Calculated properties

formula & symmetry & system & functional & remark & energy of formation [eV/atom] \\
\hline
PdPt$_{2}$ & No. 194 & - & DFT (PBEsol) & - & 0.15 \\
W2MnO6 & P1 & - & PBE+U & - & -2.11 \\
NbTiO$_{4}$ & No. 31 & - & DFT (r2SCAN) & - & -3.09 \\
InAl$_{5}$PAs$_{5}$ & No. 8 & - & r²SCAN+D4 & - & -0.57 \\
Cu$_{2}$InGaS$_{4}$ & No. 82 & - & rSCAN & doubtful: it includes the strain energy of another functional's geometry & -0.69 \\
Bi$_{2}$InGaO$_{6}$ & No. 187 & - & DFT (PBE) & - & -1.33 \\
Sn$_{3}$S$_{4}$Se$_{2}$ & No. 8 & - & SevenNet-0 (machine-learned potential) & doubtful: it includes the strain energy of another functional's geometry & -0.35 \\
cubic lead hafnate & No. 221 & - & DFT (PBEsol) & - & -2.58 \\
Ga2TeSe & P-6m2 & P-6m2 order with 5% unlike pairs & PBE+D3(BJ) & - & -0.41 \\
AuCuNiSn & Pmn21 & - & MS2 & doubtful: it includes the strain energy of another functional's geometry & -0.07 \\
Al$_{4}$HfZrC$_{5}$ & No. 160 & - & DFT (r2SCAN) & - & -0.59 \\
Nd$_{2}$VB$_{2}$ & No. 62 & - & DFT (PBE) & - & 0.21 \\
VNbCN & No. 156 & - & DFT (PBE) & - & -0.74 \\
TiW$_{3}$Co$_{8}$ & No. 115 & - & DFT (PBEsol) & - & -0.09 \\
TaWCo4 & P-3m1 & - & DFT (PBE) & - & -0.11 \\
Be$_{3}$TlNiF$_{9}$ & No. 188 & - & PBE+U & - & -3.11 \\